crystal & symmetry & system & theory & remark & substitution energy E$_{sub}$ [eV] \\
\hline
orthorhombic Cu$_4$ZnAl$_3$ & #51 & $\mathrm{Sn_{Al}}$ center (site 1 of 3), 1/12 substitution & PBEsol & doubtful & 1.27 \\
hexagonal Ti$_2$PtCuAl$_2$ & #187 & $\mathrm{Hf_{Ti}}$ center, 1/16 substitution & r²SCAN+rVV10 & doubtful: the cells may differ in a second way, such as a distortion that only some of them made, so their differences needn't come from the stated change & -0.23 \\
CaY3Pt8 & P3m1 & Ir substituting for Pt (site 2 of 4), 1 in 24 & HSE06 & - & 0.80 \\
trigonal RuIr$_2$Si$_2$ & #164 & $\mathrm{Pd_{Ir}}$ center, 1/12 substitution & r2SCAN & - & -0.03 \\
hexagonal Zr$_4$InN$_3$ & #194 & $\mathrm{P_{N}}$ center (site 2 of 2), 1/18 substitution & HSE06 & - & 2.22 \\
γ-molybdenum monocarbide & #187 & $\mathrm{N_{C}}$ center, 1/18 substitution & PBEsol & - & -1.42 \\
LiInSi$_2$O$_6$ clinopyroxene & - & $\mathrm{Zn_{In}}$ center, 1/4 substitution & HSE06 & doubtful: it includes the strain energy of another functional's geometry & 3.16 \\
cubic SrLaAuGe & #216 & $\mathrm{Si_{Ge}}$ center, 1/8 substitution & HSE06 & doubtful: it includes the strain energy of another functional's geometry & 0.51 \\
bandylite (H$_4$CuBO$_4$Cl) & - & $\mathrm{Al_{B}}$ center, 1/4 substitution & PBEsol & - & -0.78 \\
monoclinic ScCu$_5$Ga$_7$ & #8 & $\mathrm{Si_{Ga}}$ center (next to 4 Cu, 9 Ga and 1 Sc), 1/14 substitution & HSE06 & - & 0.59 \\
Ni3In & P63/mmc & Au substituting for In, 1 in 6 & BEEF-vdW & doubtful: it includes the strain energy of another functional's geometry & 0.90 \\
wolframite indium niobate & - & $\mathrm{Bi_{Nb}}$ center, 1/4 substitution & r²SCAN+D3(BJ)-ATM & - & 7.22 \\
rhombohedral In$_3$Se$_4$ & #166 & $\mathrm{Na_{In}}$ center (6-fold site), 1/12 substitution & MS0 & doubtful: it includes the strain energy of another functional's geometry & -1.49 \\
tetragonal Rh$_3$Zn & #139 & $\mathrm{In_{Zn}}$ center, 1/8 substitution & r2SCAN & - & 0.09 \\
tetragonal TiWPt$_2$Si$_4$ & #123 & Ti-site vanadium, 1/4 substitution & r²SCAN+D3(BJ) & - & 0.81 \\
hexagonal BaZnPb & #194 & $\mathrm{Cd_{Zn}}$ center, 1/8 substitution & optB88-vdW & doubtful: it includes the strain energy of another functional's geometry & -0.10 \\
cubic palladium diselenide & - & $\mathrm{Mo_{Pd}}$ center, 1/8 substitution & r2SCAN & - & -0.21 \\
trigonal Cr$_3$HfTi$_2$N$_6$ & #156 & $\mathrm{Ni_{Cr}}$ center (site 1 of 3), 1/12 substitution & HSE06 & - & 1.04 \\
L12 Ni$_3$Fe & - & $\mathrm{Ru_{Fe}}$ center, 1/8 substitution & SevenNet-0 (machine-learned potential) & - & 0.85 \\
monoclinic Y$_5$Ru$_2$O$_{12}$ & #12 & $\mathrm{Rh_{Ru}}$ center, 1/4 substitution & AM05 & doubtful: it includes the strain energy of another functional's geometry & 0.92 \\
monoclinic titanium triselenide & #11 & $\mathrm{P_{Se}}$ center (site 3 of 3), 1/24 substitution & HSE06+D3(BJ) & - & 1.85 \\
triclinic SrMg$_2$Sn$_4$ & #2 & $\mathrm{Ge_{Sn}}$ center (site 4 of 4), 1/16 substitution & MS0 & doubtful: it includes the strain energy of another functional's geometry & 0.13 \\
orthorhombic La$_2$Ni$_3$AlGe$_4$ & #21 & $\mathrm{Si_{Ge}}$ center (site 1 of 3), 1/12 substitution & LDA & doubtful: it includes the strain energy of another functional's geometry & -0.31 \\
orthorhombic Ni$_3$Al$_2$ & #43 & $\mathrm{Pd_{Ni}}$ center (site 1 of 2), 1/18 substitution & SevenNet-0 (machine-learned potential) & - & -0.32 \\